Computed values

| formula | system | functional | remark | result |
|---|---|---|---|---|
| rutile TiO2 with 1 Al_Ti and 1 H_i per 8-f.u. cell | MoO2-clamped (110) epitaxial film, most stable arrangement identified, space group P1, ideal rutile axis convention with a ≤ b, fixed-strain monodomain values at 0 K | PBEsol | the same calculation in r2SCAN+rVV10 missed its lab check; undoped rutile TiO2 comes out much too soft | smallest principal static dielectric constant εs,min 33.3; median eigenvalue of the static permittivity tensor εs 53.1; largest principal static dielectric constant 78.6 |
| hydroxylated rutile SnO2(110), with 4.7 terminal OH and 4.7 bridging OH per nm², after adsorbing 1.6 HCl per nm² | 1.29 nm² cell | r2SCAN+rVV10 | sensitive to the slab's thickness | valence band edge of the top half of the slab, referenced to the vacuum level -7.51 eV; CBM of the slab's upper half vs. vacuum -5.34 eV |